DFT results

La3MgPd2 (P4/mmm) / r2SCAN / absorptive part of the interband relative permittivity at 3 eV: 8.8 / absorptive part of the interband relative permittivity at 5 eV: 8.0
Ca3AuSn2 (P4/mmm) / r2SCAN / absorptive part of the interband relative permittivity at 3 eV: 7.7 / absorptive part of the interband relative permittivity at 5 eV: 5.5
C14H12F2N4S2 (P-1) / r2SCAN+rVV10 / electron effective mass m*: 4.60 m_0
Ruddlesden–Popper K3Cd2F7 / r2SCAN shifted to the HSE06 gap / long-wavelength refractive index: 1.44 / electronic dielectric constant: 2.08 / real refractive index (589 nm): 1.45 / zero-frequency electronic birefringence Δn(0): 0.002 / birefringence Δn at 589 nm: 0.002 / V-number: 76
Ta2O5 (C2/m) / r2SCAN / formation energy per atom: -2.94 eV per atom; vs lab value: Ta2O5 (phase not stated): formation enthalpy = -2100 kJ/mol (298 K)
InBi (P4/nmm) / HSE06 / calculated band gap E_g: 0.00 eV
NaCdAsO4 (Pnma) / r2SCAN / formation energy per atom: -1.65 eV per atom
YbMg2RuH8 (P-3m1) / r2SCAN / formation energy per atom: -0.46 eV per atom
LaNi9Ge2 (I41/amd) / r2SCAN / density of electronic states at ε_F: 0.58 per eV per atom
Sr2InRuO6 (Fm-3m) / r2SCAN / formation energy per atom: -2.19 eV per atom
NiCuZnGa (P4mm) / r2SCAN / per-atom electron population of the occupied Ga(4s) states: 1.2 / mean energy of the filled gallium 4s states measured from the Fermi level: -7.68 eV / per-atom electron population of the occupied Ga(4p) states: 2.7 / mean energy of the filled gallium 4p states measured from the Fermi level: -4.58 eV
CsKYb2P2 (P4mm) / r2SCAN+rVV10 / compression modulus: 26 GPa
NaSrPaO4 (Imma) / r2SCAN shifted to the HSE06 gap / index of refraction along a at a wavelength of 589 nm: 1.80 / n (E ∥ b, λ = 589 nm): 1.69 / c-axis refractive index at 589 nm: 1.81
CoMo2Sb2O10 (C2/c) / r2SCAN+U / m_h* (∥ layers): 2.8 m_0 / density of states effective mass of holes: 2.0 m_0 / valence band effective density of states N_v at room temperature: 7e+19 cm⁻³ / spacing between the uppermost valence band and the next one of like spin: 0.00 eV / absolute VBM↑–VBM↓ separation: 0.05 eV
CaFe5O7 (Cmcm) / HSE06 / largest unsigned sphere-projected magnetic moment among iron sites: 3.87 μB / largest unsigned sphere-projected magnetic moment among oxygen sites: 0.16 μB
Ca2TeO5 (P21/c) / r2SCAN / per-atom electron population of the occupied Te(5s) states: 0.7 / centroid of the occupied Te 5s PDOS (E_VBM = 0): -9.18 eV / per-atom electron population of the occupied Te(5p) states: 1.2 / centroid of the occupied Te 5p PDOS (E_VBM = 0): -5.09 eV / per-atom electron population of the occupied O(2p) states: 5.2 / centroid of the occupied O 2p PDOS (E_VBM = 0): -2.08 eV